At the GGA-PBE level, BeAu4Se6 (R-3m) shows an electronic density of states near the Fermi level (within about 0.4 eV) of 0.342 states/eV per atom.
According to GGA-PBEsol, magnesium germanium nitride (MgGeN2) (R3m, rhombohedral) has a lowest q = 0 optical phonon frequency ν_opt (minus sign if imaginary) of 151.0 1/cm.
According to PET-MAD-S 1.6 (machine-learned potential), Al4Sb3As (P-43m) has an atomic volume of 27.8 Å³/atom.
At the GGA-PBEsol level, ordered Ge0.5Si0.5O2 (C2, monoclinic) shows an atomic volume of 15.6 Å³/atom.